Calculated properties

DD-PBE0 on HSE06 geometries run on wurtzite aluminum nitride, Ti_Al–Zr_Al, charge -1, spin 1/2, about Cs symmetry, nucleus: Al with 4 N at 1.87 to 1.88 Å, 2.83 Å from the atom with the most spin, mean of 2 alike (remark: the ground state is unsure; the isotropic part lacks core polarization) finished: ²⁷Al Fermi contact coupling A_iso = 9.47 MHz, axial part b of the aluminum-27 hyperfine interaction (A∥ = A_iso + 2b) = 1.31 MHz
PBEsol ΔSCF on r²SCAN+rVV10 geometries run on bare monoclinic HfO2(-111), C atom (bonded to H, 2 C and Zr; one of 5 alike) of intact adsorbed ZrCp(NMe2)3, coverage 0.76 per nm² (remark: its lab check passed, but had no case like this) finished: binding energy E_b of the carbon 1s level with respect to the vacuum level of the surface without adsorbates (calibrated to one measured line) = 289.83 eV
r2SCAN run on cubic Cu (copper) [Fm-3m, cubic], Ir_Cu + N_i defect complex, periodic simulation cell of 108 sites finished: pair separation r(Ir–N) for the most stable structure identified = 4.07 Å
harmonic transition-state theory on rev-vdW-DF2 run on the reaction Si3H8* → SiH3SiH2* + SiH3* on Si-terminated NbSi2(10-12) precovered with 3.9 N(CH3)2 per nm², 1.53 nm² cell (remark: this method missed its lab check on clean surfaces' barriers; the surface itself rearranges; the layer rearranges into a higher form than its reference, and a lower one may exist; any barrier to entering the layer is left out; only an estimate, as no saddle converged) finished: log10 γ (reaction probability per gas-phase collision with the surface, no blocking by the layer, 300 °C) = -9.5
r²SCAN+rVV10 run on (101)-oriented alpha-cristobalite SiO2 with 4.9 Q3 Si-OH surface sites per nm², band of the torsion of OH bonded to Si (one mode per cell) at the reacting site after the step Zn-O-H* + Hf(NMe2)4 → Zn-O-Hf(NMe2)3* + HNMe2 (earlier: ZnMe2 binds at O-H and loses Me as CH4, then H2O replaces the grafted group's Me with OH, releasing CH4), cell covering 1.6 square nanometres (remark: such values missed their lab check in r2SCAN+rVV10; the product may have lower forms) finished: harm. freq. = 944 cm⁻¹, harmonic wavenumber after deuteration (H → D) = 681 cm⁻¹
r²SCAN on r²SCAN+rVV10 geometries run on clean Ir(111) surface, Br atom (bonded to Si, and to Ir of the surface; one of 3 alike) of intact adsorbed SiBr4, coverage 0.98 × 10¹⁴ cm⁻² (remark: at best metastable, as a reacted form is lower) finished: atoms-in-molecules (AIM) charge on Br in the ground state = -0.38 e, net Bader charge of the core-ionized bromine atom, core-hole charge included = 0.05 e, Bader electron gain ΔN of the adsorbate in response to core ionization (overestimates the transferred charge) = 0.76
HSE06 ΔSCF on r²SCAN geometries run on wurtzite gallium nitride [P6_3mc, hexagonal], In_Ga–H_i, charge +1, atom: Ga with 4 N at 1.91 to 2.04 Å, 2.1 Å from the defect (remark: such values missed their lab check, which had only other elements) finished: E_B(Ga 2p) − E_B(Ga 2p, perfect crystal) = 0.77 eV
HSE06 on r²SCAN geometries run on In-Ga-O in the amorphous phase (In:Ga at. ratio 2:1), O atom (of a hydroxyl; neighbours Ga at 1.93 Å (which has 5 O), In at 2.34 Å (6 O), In at 2.40 Å (5 O); H at 0.984 Å; 0.98 Å from the defect) at interstitial H (charge -1; as a hydroxyl; nearest metals Ga at 2.4 Å, In at 2.5 Å, In at 2.7 Å, In at 2.9 Å and In at 3.0 Å) (remark: such values missed their lab check; a learned potential made the glass; the structure isn't a minimum in HSE06; it may ionize in a larger cell; metals trap two of the electrons, and in HSE06 such forms are almost never as stable as charge +1) finished: C_Q (e²qQ/h) of ¹⁷O = -5.59 MHz, asymmetry parameter η of the electric field gradient tensor = 0.75
HSE06 on r²SCAN geometries run on In-Zn-O in the amorphous phase (In:Zn at. ratio 1:3), O atom (bonded to 1 In and 3 Zn; to 1 In and 2 Zn without the defect; 2.68 Å from the defect) at an O vacancy with one H 2.5 Å away (charge -1; as H on metal; the missing O was bonded to 1 In and 3 Zn; the metals nearest to the vacant site are Zn at 1.5 Å, Zn at 1.7 Å, In at 2.1 Å, Zn at 2.1 Å and Zn at 3.1 Å) (remark: such values missed their lab check; a learned potential made the glass; it may ionize in a larger cell; metals trap two of the electrons, and in HSE06 such forms are almost never as stable as charge +1; the sign means little, as η is near 1) finished: C_Q (e²qQ/h) of ¹⁷O = 3.25 MHz
r2SCAN run on an O vacancy with added S near the interface of amorphous La2O3 on amorphous SiO2, 1.8 Å into the amorphous La2O3 from interface 1 (remark: one site in one model; the defect moves or rebonds away from this site; a lower structure may be missing; includes a wider rearrangement of the stack; an unsure charge correction; its depth differs with its charge; not checked against measurements) finished: binding energy of S relative to a free S atom (positive if bound), charge state +2 before and after binding = 4.08 eV
harmonic transition-state theory on optB88-vdW//rev-vdW-DF2 run on SiH3CH3* → CH3* + SiH3* on tetragonal WSi2(112) (Si-terminated) with 16.9 F/nm² preadsorbed, 1.24 nm² of surface per periodic cell (remark: the same calculation in rev-vdW-DF2 missed its lab check on clean surfaces' barriers; the surface itself rearranges; the layer rearranges into a lower form than its reference; the layer has a lower arrangement that the search missed; the barrier may be too high, as the path starts above the reactants' lowest state; counts from the reactant's rearranged layer; the top may be too high, as its layer is in a higher form than the reactant's; may include a further rebuilding of the surface; only an estimate, as no saddle converged) finished: log10(k_f/s⁻¹) at 200 °C = -50.3, log10(k_f/s⁻¹) at 300 °C = -39.6, log10(k_f/s⁻¹) at 400 °C = -32.1
rev-vdW-DF2 run on uncoated TiN(100) substrate, ordered monolayer of the thiol C11H22S (R-SH → RS* + ½ H2, R = undec-10-enyl), coverage 3.74 molecules nm⁻², 1 per surface cell (remark: not checked against measurements) finished: grafting energy per molecule from the vapour onto the ungrafted surface (favourable when negative) = -1.94 eV, area-normalized reaction energy with respect to the uncoated substrate and the vapor (negative values favorable) = -7.3 eV/nm², work function Φ of the uncoated substrate = 3.20 eV